formula	system	functional	remark	spin-up minus spin-down s-electron count in the atomic PAW sphere [electrons]	atomic p spin population (PAW sphere) [electrons]	on-site d spin population (PAW sphere) [electrons]
amorphous form of InGaZnO4	Ga atom (neighbours O at 1.86, 1.92, 1.96 and 1.98 Å; nearest metal Zn at 2.71 Å; 1.91 Å from the defect) with the most spin in its sphere at an O vacancy (charge +1; the missing O was bonded to 1 In, 1 Ga and 2 Zn; nearest metals Zn at 1.6 Å, Ga at 1.9 Å, Zn at 2.3 Å, In at 3.0 Å and Ga at 3.2 Å)	HSE06 on r2SCAN geometries	a learned potential made the glass; the structure isn't a minimum in HSE06; this form is never the stable one in HSE06	0.064	0.084	0.015